First-principles data

compound  case  functional  remark  log10[uptake rate on Ru(0001) / uptake rate on SiOCH] at 150 °C  log10[uptake rate on Ru(0001) / uptake rate on SiOCH] at 250 °C  log10[uptake rate on Ru(0001) / uptake rate on SiOCH] at 350 °C
bare Ru(0001) versus methylated amorphous SiO2 (a model of SiOCH), with 2.8 Si-CH3 and 1.4 OH per nm²  initial uptake of RuO4 after the inhibitor butyl(dimethylamino)dimethylsilane (100 Pa; a layer with a one-molecule gap in each cell wherever it stays, which leaves SiOCH with none), precursor at 10 Pa  transition-state theory on rev-vdW-DF2//r2SCAN+rVV10 (no better than guessing on published processes)  this method missed its lab check on sticking probabilities; first steps on ideal surfaces, not a film's selectivity; one patch of a glass that a learned potential made; the slab may have a lower form; this approach missed its lab check on selectivity; uptake on Ru(0001) may be too high; uptake on SiOCH may be too low  13.8  11.9  10.6